Ga-vacancy defect near the interface of a pseudomorphically strained Al₀.₂₅Ga₀.₇₅N epilayer on GaN(0001), depth 1.6 Å in Al₀.₂₅Ga₀.₇₅N from interface 1, GaN Ga-face (0001) contacting Al₀.₂₅Ga₀.₇₅N, bonded to 4 N
functional: hybrid DFT (HSE06)
remark: one site in one model; a metastable level; a broken-symmetry spin state; this method missed its lab check
ε_vert(+1→0) − E_VBM(GaN): 1.04 eV
relaxation energy after the vertical transition from charge +1 to 0: 0.36 eV
ε_vert(0→+1) − E_VBM(GaN): 0.33 eV
relaxation energy after the vertical transition from charge 0 to +1: 0.35 eV
configuration-coordinate difference ΔQ between the +1 and 0 charge states: 1.5 amu^½ Å

gaseous TaCl3(OiPr)2⁻, doublet, anion of: trichlorodiisopropoxotantalum
functional: ωB97X-D3(BJ)
Hirshfeld charge on Ta: 0.54 e
lowest Hirshfeld partial charge on any Cl atom: -0.37 e
highest Hirshfeld charge on any Cl atom: -0.32 e
Hirshfeld charge on each isopropoxo ligand: -0.26 e
Hirshfeld spin population on the Ta atom: 0.79
minimum stockholder (Hirshfeld) spin population at an individual Cl atom: 0.05

α-Al₂O₃ [R3̄c], platinum interstitial, charge -1, spin 1/2, about C1 symmetry, nucleus: Al with 5 O at 1.84 to 1.94 Å, 2.29 Å from the atom with the most spin
functional: r2SCAN on HSE06 geometries
remark: this charge is never the stable one; the isotropic part lacks core polarization
²⁷Al isotropic hyperfine coupling constant: 177 MHz
²⁷Al dipolar hyperfine coupling b (A∥ = a_iso + 2b): 9.92 MHz

substitutional P_Ti at the coincidence-site interface of C54-structure TiSi₂(001) with WC-structured TaN(0001) terminated by Ta, 1.38 nm² per solute atom, 7:19 coincidence of surface unit cells, 4.2° in-plane rotation, strain in TaN of -1.2% and -1.8%, a-axis shortest and c-axis longest
functional: DFT (r2SCAN)
remark: not checked against measurements; an idealized interface, with no sites tried inside the TaN; the host has moments that may be an artifact; may depend strongly on the coverage; the conductor would break within itself first
segregation energy at the TaN fracture surface relative to substitutional solute in bulk TiSi₂ (negative if favourable): -5.87 eV

HfO₂:S in the polar Pca21 orthorhombic phase, 3.12% anion-site substitution, homogeneous switching, Pca2_1 → Pbcm → Pca2_1 with O crossing the cation planes, stress-free Hf₃₂O₆₂S₂ cell
functional: r2SCAN+rVV10
remark: this method missed its lab check; real films switch at far lower fields
intrinsic coercive field from the maximum slope of the switching path, forward: 14.0 MV/cm
ideal coercive field from the steepest point of the switching energy profile, backward: 14.0 MV/cm

4H-SiC, complex of gallium replacing silicon and magnesium replacing silicon, 4H polytype, charge 0, spin 3/2, on the hexagonal site of Si and the quasi-cubic site of Si, about Cs symmetry, nucleus: Si with 4 C at 1.82 to 1.89 Å, 1.82 Å from the atom with the most spin, mean of 2 alike
functional: DD-PBE0 on HSE06 geometries
remark: the isotropic part lacks core polarization
²⁹Si isotropic hyperfine coupling constant: 9.59 MHz
anisotropic HF interaction constant b for ²⁹Si (defined by A∥ = a + 2b): -0.42 MHz

amorphous SiO₂ surface model (OH coverage = 4.1 nm⁻²), band of the Hf-Cl stretch of Cl bonded to Hf (mixed with the torsion of OH bonded to Si; 2 modes per cell) at the reacting site after the step O-H* + HfCl4 → O-HfCl3* + HCl, 1.5 nm² per periodic cell
functional: DFT-PBEsol
remark: one small patch, and a learned potential made the glass; the product may have lower forms
average length of the bonds undergoing the stretching vibration: 2.301 Å

reaction Ru(dmbd)(CO)3* → Ru(CH3C(CH2)C(CH2)CH2)(CO)3* + H* on Ru(10-15) precovered with 5.9 O per nm², 1.69 nm² cell, dmbd: 2,3-dimethylbutadiene
functional: harmonic transition-state theory on r2SCAN+rVV10//rev-vdW-DF2
remark: the same calculation in rev-vdW-DF2 missed its lab check on clean surfaces' barriers; the barrier may be too high, as the path starts above the reactants' lowest state; the layer rearranges into a higher form than its reference, and a lower one may exist; the search may have missed a lower arrangement of the layer; may be too fast, as any rise to the separated fragments isn't counted
log10(kf/s⁻¹) at 200 °C: 1.0
log10(kf/s⁻¹) at 300 °C: 3.1
log10(kf/s⁻¹) at 400 °C: 4.5
log10 of the probability of reaction per impinging gas molecule at 300 °C, provided the layer does not block it: 0.0

A-La₂O₃, bismuth replacing lanthanum, spin-polarized, total moment 1 μB at charge state +1 and 0 μB at charge state 0
functional: hybrid DFT (HSE06)
remark: one charge is never the lowest (negative U)
configuration-coordinate difference ΔQ between the q = +1 and q = 0 equilibrium geometries: 2.24 amu^½ Å
largest atom displacement on changing charge state, +1/0: 0.14 Å

bare β-Si3N4(10-10), C atom (in a molecule with no bond to the surface; bonded to 3 H and Ga; C-Ga 1.88 Å) of intact adsorbed GaMe3, coverage 0.76 per nm²
functional: PBEsol ΔSCF on r2SCAN+rVV10 geometries
remark: its lab check passed, but had no case like this; partly dissociated, with a bond stretched by over 18%; at best metastable, as a reacted form is lower; less sure, as electrons probably drifted into a level that the hole pulls down
C 1s binding energy (referenced to the vacuum level of the adsorbate-free surface, calibrated to one measured line): 290.47 eV

InGaZnO₄ [P2/m], complex of a zinc-on-gallium antisite and a gallium vacancy, no cation disorder, net spin moment 3 μB in charge state +1 and 2 μB in charge state 0, charge state +1 being a metastable configuration
functional: DD-r2SCAN
remark: the same atoms are lower as another defect
configuration-coordinate difference ΔQ between the q = +1 and q = 0 equilibrium geometries: 3.93 amu^½ Å
largest atom displacement on changing charge state, +1/0: 0.30 Å

amorphous In-Ga oxide (In:Ga = 3:1), O atom (bonded to 3 In and 1 Ga; 2.90 Å from the defect) at an O vacancy holding two H (charge 0; as two H on metals; the missing O was bonded to 4 In; nearest metals In at 2.2 Å, In at 2.2 Å, In at 2.2 Å, In at 2.4 Å and In at 3.7 Å)
functional: LAK on r2SCAN geometries
remark: such values missed their lab check; a learned potential made the glass
¹⁷O C_Q: -1.64 MHz

C interstitial near the nitrided SiO₂/4H-SiC interface on the polar faces, 0.6 Å into the amorphous SiO2 from interface 2, the C face, (000-1), of 4H-SiC against nitrided SiO2, bonded to 2 C at charge +2, bonded to 1 C + 3 Si at charge -2
functional: hybrid DFT (HSE06)
remark: one site in one model; its rebonding leaves an atom further out short of a bond; the defect moves or rebonds away from this site
total spin magnetic moment (q = 0): 0.00 Bohr magnetons
d(C–Si), shortest bond of the C atom, q = 0: 1.792 Å
partial charge of the carbon atom from intrinsic atomic orbitals, charge state 0: -1.20 e

the reaction NH2N* → NHN* + H* on Ir(100)
functional: harmonic transition-state theory on r2SCAN+rVV10//rev-vdW-DF2
remark: the same calculation in rev-vdW-DF2 missed its lab check on barriers
log10(kf/s⁻¹) at 200 °C: 5.0
log10(kf/s⁻¹) at 300 °C: 6.3
log10(kf/s⁻¹) at 400 °C: 7.2
log10 of the site-normalized backward rate constant in s⁻¹ at unit coverages, 300 °C: -0.4

initially bare Cu(110), then modified (added Cl: 8.4 per nm²), recoil ejection of Cl from the surface, kick along the outward normal to the Cl atom, which has 3 Cl-Cu bonds to the surface and lies 0.41 Å below the highest atom, 0.72 nm² cell at 0 K, one trajectory after a recoil of 3.584 eV
functional: r2SCAN molecular dynamics
peak restoring force on Cl: 1.73 eV/Å
chlorine height increase Δh at peak force: 0.93 Å
exit angle relative to the surface normal as the chlorine breaks free: 10 deg
lateral kinetic energy of the Cl atom as it clears the surface: 0.02 eV
slab kinetic energy as the Cl atom clears the surface: 0.10 eV
maximum displacement magnitude among slab atoms when the Cl recoil has just cleared the surface: 0.24 Å

atomic H adlayer on the Al/Ru-terminated RuAl(110) surface, 10.5 H atoms per nm²
functional: RPBE on rescaled rev-vdW-DF2 geometries
remark: the same calculation in rev-vdW-DF2 missed its lab check on pure metals
mean adsorption energy per H atom relative to gaseous ½ H₂, negative if exothermic: -0.53 eV